Fe-Pt-Cu compound FePtCu3 (No. 8)
functional: DFT-PBEsol
lattice constant a: 4.545 Å
lattice constant b: 2.618 Å
lattice constant c: 10.52 Å
density: 11.84 g/cm³
mean distance to the nearest neighbour: 2.536 Å
mean distance from Cu to its 12 nearest neighbours: 2.583 Å

nickel aluminum sulfide NiAlS2 (No. 122)
functional: DFT (r2SCAN)
lattice constant a: 5.261 Å
lattice constant c: 10.24 Å